formula; system; method; remark; number of the slab's bonds left broken
clean W(100); one impact of a neutral 15 eV He atom, incident along the normal, on a line that passes 1.18 Å from W at the top and 1.79 Å from W at the top, slab at 0 K; r2SCAN molecular dynamics; "not checked against measurements; one trajectory, not a mean"; 0.00